When Al$_{2}$InSb$_{3}$ (space group Cmc2$_{1}$, #36) is calculated with DFT (r2SCAN), the V/N is 31.2 Å^3/atom.